Simulation summary

HSE06 predicts that Hg2CaCl6 (C2/m) has a computed direct band gap of 4.10 eV.